Simulation summary

* a-InGaZnO4 model prepared by cooling at 3 K/ps, O atom (bonded to 3 In and 1 Zn; 3.69 Å from the defect) at interstitial H (charge -1; as a hydroxyl; nearest metals Ga at 2.4 Å, Zn at 2.6 Å, Ga at 2.6 Å, In at 2.7 Å and In at 2.9 Å): r2SCAN meta-GGA (remark: not checked against measurements; a learned potential made the glass; metals trap two of the electrons, and in HSE06 such forms are almost never as stable as charge +1; includes a lasting rearrangement of the glass; without the cell's charged background, about 0.2 eV higher per unit of positive charge; with the core hole its sign may differ) initial-state chemical shift of the O 1s binding energy from its mean in the defect-free film -0.07 eV, O 1s binding energy shift in the initial-state approximation, relative to the same atom without the defect 0.09 eV